{"formula": "In2Ga6Se7S", "case": "sheet", "xc": "GGA-PBEsol", "ionisation energy [eV]": 5.80}
{"formula": "A15 Nb3Si", "sg": "Pm-3n", "case": "Re substituting for Nb, 1 in 24", "xc": "DFT-LDA", "density of electronic states g(E) within roughly 0.4 eV on either side of the Fermi level [states/eV per atom]": 1.013}